{"compound": "galena (PbS)", "method": "r2SCAN+rVV10", "mean Bader charge on lead atoms [e]": 1.06, "mean Bader charge on sulfur atoms [e]": -1.06}
{"compound": "Rh6Zn5Si", "space_group": "Immm, No. 71", "method": "r²SCAN", "mean Bader charge on rhodium atoms [e]": -0.54, "mean Bader charge on zinc atoms [e]": 0.48, "mean Bader charge on silicon atoms [e]": 0.87}
{"compound": "RbH2BrF8", "space_group": "C2/m, No. 12", "method": "r²SCAN", "mean Bader charge on rubidium atoms [e]": 0.94, "mean Bader charge on hydrogen atoms [e]": 0.75, "mean Bader charge on bromine atoms [e]": 2.42, "mean Bader charge on fluorine atoms [e]": -0.61}
{"compound": "Y5O4(TeO3)2Cl3", "space_group": "C2/m, No. 12", "method": "r²SCAN", "mean Bader charge on yttrium atoms [e]": 2.26, "mean Bader charge on tellurium atoms [e]": 2.38, "mean Bader charge on chlorine atoms [e]": -0.78, "mean Bader charge on oxygen atoms [e]": -1.37}
{"compound": "CaPt2O4", "space_group": "P4_2/mmc, No. 131", "method": "r²SCAN", "mean Bader charge on calcium atoms [e]": 1.61, "mean Bader charge on platinum atoms [e]": 1.10, "mean Bader charge on oxygen atoms [e]": -0.95}
{"compound": "Sr2Co2Si2C", "space_group": "C2/m, No. 12", "method": "r²SCAN", "mean Bader charge on strontium atoms [e]": 1.37, "mean Bader charge on cobalt atoms [e]": -0.39, "mean Bader charge on silicon atoms [e]": -0.44, "mean Bader charge on carbon atoms [e]": -1.07}
{"compound": "ZrV2Ru5B2", "space_group": "P4/mbm, No. 127", "method": "r²SCAN", "mean Bader charge on zirconium atoms [e]": 1.43, "mean Bader charge on vanadium atoms [e]": 1.21, "mean Bader charge on ruthenium atoms [e]": -0.71, "mean Bader charge on boron atoms [e]": -0.17}
{"compound": "Hf12TiN7", "space_group": "R-3", "method": "r²SCAN", "mean Bader charge on hafnium atoms [e]": 1.02, "mean Bader charge on titanium atoms [e]": 1.77, "mean Bader charge on nitrogen atoms [e]": -2.00}
{"compound": "Sr2MnRhO6", "space_group": "I4/m", "method": "r2SCAN+U", "mean Bader charge on strontium atoms [e]": 1.63, "mean Bader charge on manganese atoms [e]": 1.99, "mean Bader charge on rhodium atoms [e]": 1.63, "mean Bader charge on oxygen atoms [e]": -1.15}
{"compound": "ZrNiAg", "space_group": "P4/nmm", "method": "r²SCAN", "mean Bader charge on zirconium atoms [e]": 1.54, "mean Bader charge on nickel atoms [e]": -0.91, "mean Bader charge on silver atoms [e]": -0.63}
{"compound": "Ag2TeSe3", "space_group": "Cc, No. 9", "method": "r2SCAN+rVV10", "mean Bader charge on silver atoms [e]": 0.39, "mean Bader charge on tellurium atoms [e]": 0.75, "mean Bader charge on selenium atoms [e]": -0.51}
{"compound": "YZr3Co8", "space_group": "R3m, No. 160", "method": "r²SCAN", "mean Bader charge on yttrium atoms [e]": 1.46, "mean Bader charge on zirconium atoms [e]": 1.39, "mean Bader charge on cobalt atoms [e]": -0.70}
{"compound": "La3Ir3Ga2", "space_group": "Cmcm, No. 63", "method": "r²SCAN", "mean Bader charge on lanthanum atoms [e]": 1.39, "mean Bader charge on iridium atoms [e]": -1.56, "mean Bader charge on gallium atoms [e]": 0.25}
{"compound": "Ta2NbCr", "space_group": "P4/mmm, No. 123", "method": "r²SCAN", "mean Bader charge on tantalum atoms [e]": 0.11, "mean Bader charge on niobium atoms [e]": 0.06, "mean Bader charge on chromium atoms [e]": -0.28}
{"compound": "K3Nb2Se11", "space_group": "P2_1/c, No. 14", "method": "r2SCAN+rVV10", "mean Bader charge on potassium atoms [e]": 0.83, "mean Bader charge on niobium atoms [e]": 1.71, "mean Bader charge on selenium atoms [e]": -0.54}
{"compound": "Rb2CdO2", "space_group": "Pbcn, No. 60", "method": "r²SCAN", "mean Bader charge on rubidium atoms [e]": 0.80, "mean Bader charge on cadmium atoms [e]": 1.04, "mean Bader charge on oxygen atoms [e]": -1.32}
{"compound": "ScZr2Al", "space_group": "P4/mmm", "method": "r²SCAN", "mean Bader charge on scandium atoms [e]": 1.15, "mean Bader charge on zirconium atoms [e]": 0.18, "mean Bader charge on aluminum atoms [e]": -1.50}
{"compound": "Hf6Rh7Al16", "space_group": "Fm-3m, No. 225", "method": "r²SCAN", "mean Bader charge on hafnium atoms [e]": 1.21, "mean Bader charge on rhodium atoms [e]": -4.17, "mean Bader charge on aluminum atoms [e]": 1.37}
{"compound": "C8H2O4Cl4", "space_group": "P2_1/c, No. 14", "method": "r2SCAN+rVV10", "mean Bader charge on carbon atoms [e]": 0.53, "mean Bader charge on hydrogen atoms [e]": 0.66, "mean Bader charge on oxygen atoms [e]": -1.22, "mean Bader charge on chlorine atoms [e]": -0.17}
{"compound": "C16H17NO2", "space_group": "P-1, No. 2", "method": "r2SCAN+rVV10", "mean Bader charge on carbon atoms [e]": 0.18, "mean Bader charge on hydrogen atoms [e]": 0.04, "mean Bader charge on oxygen atoms [e]": -1.20, "mean Bader charge on nitrogen atoms [e]": -1.30}
{"compound": "Cs3NaRe6(CN)6S8", "space_group": "Pmna", "method": "r²SCAN", "mean Bader charge on cesium atoms [e]": 0.90, "mean Bader charge on sodium atoms [e]": 0.91, "mean Bader charge on rhenium atoms [e]": 1.03, "mean Bader charge on carbon atoms [e]": 0.72, "mean Bader charge on nitrogen atoms [e]": -1.46, "mean Bader charge on sulfur atoms [e]": -0.68}
{"compound": "C16H16N2O2S", "space_group": "P-1, No. 2", "method": "r2SCAN+rVV10", "mean Bader charge on carbon atoms [e]": 0.20, "mean Bader charge on hydrogen atoms [e]": 0.11, "mean Bader charge on oxygen atoms [e]": -1.19, "mean Bader charge on nitrogen atoms [e]": -1.32, "mean Bader charge on sulfur atoms [e]": 0.00}
{"compound": "LiBaLaBr6", "space_group": "P-31c, No. 163", "method": "r2SCAN+rVV10", "mean Bader charge on lithium atoms [e]": 0.92, "mean Bader charge on barium atoms [e]": 1.60, "mean Bader charge on lanthanum atoms [e]": 2.03, "mean Bader charge on bromine atoms [e]": -0.76}
{"compound": "PbFe2(P2O7)2", "space_group": "P-1, No. 2", "method": "r2SCAN+U", "mean Bader charge on lead atoms [e]": 1.57, "mean Bader charge on iron atoms [e]": 2.08, "mean Bader charge on phosphorus atoms [e]": 3.89, "mean Bader charge on oxygen atoms [e]": -1.52}
{"compound": "Cu4TeS3", "space_group": "Pmn2_1, No. 31", "method": "r²SCAN", "mean Bader charge on copper atoms [e]": 0.54, "mean Bader charge on tellurium atoms [e]": -0.05, "mean Bader charge on sulfur atoms [e]": -0.71}
{"compound": "ErHSe", "space_group": "P-6m2, No. 187", "method": "r²SCAN", "mean Bader charge on erbium atoms [e]": 1.85, "mean Bader charge on hydrogen atoms [e]": -0.62, "mean Bader charge on selenium atoms [e]": -1.23}
{"compound": "Zn2MnSe3", "space_group": "Cc, No. 9", "method": "r²SCAN", "mean Bader charge on zinc atoms [e]": 0.84, "mean Bader charge on manganese atoms [e]": 1.13, "mean Bader charge on selenium atoms [e]": -0.93}
{"compound": "C14H12B2F8N2O2", "space_group": "P2_1/c, No. 14", "method": "r2SCAN+rVV10", "mean Bader charge on carbon atoms [e]": 0.36, "mean Bader charge on hydrogen atoms [e]": 0.15, "mean Bader charge on boron atoms [e]": 2.52, "mean Bader charge on oxygen atoms [e]": -1.14, "mean Bader charge on nitrogen atoms [e]": -1.33, "mean Bader charge on fluorine atoms [e]": -0.86}
{"compound": "La3Cu2Zn2Si4", "space_group": "Immm, No. 71", "method": "r²SCAN", "mean Bader charge on lanthanum atoms [e]": 1.49, "mean Bader charge on copper atoms [e]": -0.60, "mean Bader charge on zinc atoms [e]": 0.01, "mean Bader charge on silicon atoms [e]": -0.83}
{"compound": "Eu5O4(SeO3)2Cl3", "space_group": "C2/m", "method": "r²SCAN", "mean Bader charge on europium atoms [e]": 2.10, "mean Bader charge on selenium atoms [e]": 2.12, "mean Bader charge on chlorine atoms [e]": -0.77, "mean Bader charge on oxygen atoms [e]": -1.24}
{"compound": "Sc2MoAl3", "space_group": "R-3m", "method": "r²SCAN", "mean Bader charge on scandium atoms [e]": 1.44, "mean Bader charge on molybdenum atoms [e]": -2.49, "mean Bader charge on aluminum atoms [e]": -0.13}
{"compound": "BaSrPd", "space_group": "C2/m", "method": "r2SCAN+rVV10", "mean Bader charge on barium atoms [e]": 0.90, "mean Bader charge on strontium atoms [e]": 0.84, "mean Bader charge on palladium atoms [e]": -1.74}